reaction [Al(H2O)6]³⁺ + C5H8NO2⁻ ⇌ [Al(C5H9NO2)(OH)(H2O)4]²⁺ + H2O in aqueous solution, ligand, in any protonation state: L-prolinate by ωB97M-V/SMD//B3LYP-D4 with 12 explicit outer waters plus a DLPNO-CCSD(T) correction found without them (remark: the same calculation in ωB97M-V/SMD missed its lab check; the method's mean absolute error on like measurements is 2.3 log units) => log K for binding at 25 °C 8.3
amorphous SiO2 with 4.1 OH per nm², WCl5 adsorbed on a full inhibitor layer of acetic acid (bound by AcOH + OH* → C2H3O2* + H2O; 3.4 per nm²), less one molecule per cell,, 1.45 nm² cell by optB88-vdW//r²SCAN+rVV10 (remark: not checked against measurements; one patch of a glass that a learned potential made; the slab has a lower form) => molecular ΔE_ads (negative for binding) -1.29 eV
TaN (P-6m2), WC-type structure, under a constant hydrostatic tension of 2 GPa, in shear on (0001) along [1-100], other stresses relaxed, stress and strain counted from the hydrostatic state by r2SCAN (remark: not checked against measurements) => τ_ideal (true shear stress, first peak) 28.2 GPa, critical engineering shear strain at the stress peak 15.8 %
Sr-doped tetragonal (P42/nmc) HfO2 with Sr on 3.12% of cation sites and compensating vacancies on 1.56% of O sites, stress-free, one quasi-random Hf31SrO63 cell by r²SCAN+rVV10 (remark: this method missed its lab check; the tetragonal cell is distorted, and is tetragonal only on average; the atoms moved further after the cell was relaxed, which leaves some stress) => mean strain-clamped static permittivity, electronic plus ionic 29.2, minimum principal static dielectric constant (clamped, constant strain) 23.2, intermediate principal static dielectric constant (strain-clamped) 29.4, largest principal static dielectric constant at fixed strain 35.0
the reaction Ru(C2H5)Cp(CO)2* → Ru(C2H5)(CO)2* + (Cp)* on Ru(0001) precovered with 7.5 H per nm², 1.59 nm² cell by optB88-vdW//rev-vdW-DF2 (remark: the same calculation in rev-vdW-DF2 missed its lab check on clean surfaces' barriers; DFT didn't follow the whole path) => activation barrier relative to the adsorbed reactant 0.56 eV, transition-state level on the energy profile, with the gas-phase reactant as zero -1.89 eV
gas-phase ion-pair dissociation e⁻ + CCl2I2 → CClI2⁺ + Cl⁻ + e⁻ by PBE0-D3(BJ)//ωB97X-D3(BJ) (remark: not checked against measurements) => thermochemical threshold Eth(0 K) 6.86 eV
cluster of 2 Ta atoms on the 2×1-reconstructed Si(100) surface with one H adsorbed on each dimer atom, lowest form found, including any reaction with the surface by HSE06+D3(BJ)//r²SCAN+rVV10 (remark: the same calculation in r2SCAN+rVV10 missed its lab check; it reacts with the surface, and a lower structure may well be missing) => per-atom dissociation energy of the supported cluster into isolated adatoms 0.86 eV, cohesive energy per atom of the adsorbed cluster, including its bonding to the surface, vs. free atoms (positive = bound) 5.74 eV
reduced-density amorphous InGaZnO4 (ρ = 4.75 g cm⁻³), Ga atom (bonded to 4 O; 3.82 Å from the defect) at an O vacancy holding one H (charge -1; as H on metal; the missing O was bonded to 1 In, 1 Ga and 2 Zn; nearest metals Zn at 1.7 Å, Ga at 2.0 Å, Zn at 2.3 Å, In at 2.5 Å and Zn at 3.2 Å) by r2SCAN (remark: such values missed their lab check; a learned potential made the glass; it may ionize in a larger cell; metals trap two of the electrons, and in HSE06 such forms are almost never as stable as charge +1) => ⁷¹Ga quadrupolar coupling constant C_Q 18.2 MHz, quadrupolar asymmetry 0.52
R3m-structured InGaZnO4 with 4.9×10²⁰ Zr atoms per cubic centimeter in place of 4% of its Ga atoms, crystal with Ga and Zn in separate layers, periodic array of neutral dopants, at the undoped r2SCAN lattice, no spin-orbit coupling by TASK on r²SCAN geometries (remark: not checked against measurements) => doped-to-undoped band velocity ratio at the Fermi surface, corrected for supercell band folding 0.99, Fermi-surface spectral weight of the unfolded band 99 %, site-projected band weight on Zr (Fermi surface) 0.3 %, projected weight of the undoped band on the atom to be replaced, at the Fermi surface 0.8 %
cleavage of chlorine from surface-bound SiCl3I, with SiCl2I and Cl both staying adsorbed, on CoSi2(111) terminated by silicon by harmonic transition-state theory on rev-vdW-DF2 (remark: this method missed its lab check on barriers) => log10 kf(200 °C) in s⁻¹ 2.1, log10 kf(300 °C) in s⁻¹ 4.1, log10 kf(400 °C) in s⁻¹ 5.5, log10 of the backward rate constant in site⁻¹ s⁻¹ at 300 °C and unit coverages -3.8, base-10 logarithm of the reactive sticking coefficient at 300 °C -8.8
diffusion of the Al vacancy along the coincidence interface of RuAl(110) with Ti(0001), matched at 10:18 surface cells, rotated by 5.3°, Ti strained by -2.2% and -4.2% by r2SCAN (remark: this method missed its lab check; an idealized interface; metastable, as the host can rebuild around the defect) => migration energy along [001] 2.73 eV, migration energy along [1-10] 2.73 eV
gaseous Ru(cod), name: (1,5-cyclooctadiene)ruthenium by B2GP-PLYP-D3(BJ)//ωB97X-D3(BJ) (remark: not checked against measurements) => vertical IP 6.41 eV, AIE 6.34 eV